compound	system	theory	remark	result
gaseous XeF2	name: xenon difluoride	ωB97X-D3(BJ)	-	q_Hirshfeld(Xe) 0.58 e; Hirshfeld partial charge on each fluorine atom -0.29 e
wurtzite GaN with Sc on 41.7% of the cation sites	(0001) film at -3% biaxial strain, one quasi-random Ga28Sc20N48 cell	r2SCAN+rVV10	not checked against measurements	longitudinal acoustic velocity along c (open circuit) 7.62 km s⁻¹
gaseous Ru(cymene)(chd)	chd: 1,3-cyclohexadiene, cymene: p-cymene	PBE0-D3(BJ)	-	electric dipole moment 2.15 D; HOMO level -5.27 eV; calculated HOMO-LUMO gap 5.02 eV; vibrational energy at 0 K 891.3 kJ mol⁻¹; S_m° (T = 298 K) 537 J/(mol K)
missing oxygen atom in an amorphous InGaZnO4 network quenched at 3 K/ps	168-atom sample no. 5	r2SCAN	a learned potential made the glass; not checked against measurements; the RPA puts such levels lower in energy; the neutral vacancy may ionise in a larger cell	(+2/0) charge transition level below the conduction band minimum, between the most stable site of each charge state -0.41 eV